Simulation summary

When Ag2O3 (space group Fdd2) is calculated with HSE06, the frequency of the lowest Γ-point optical mode (negative values denote imaginary frequencies) is 116.1 cm⁻¹.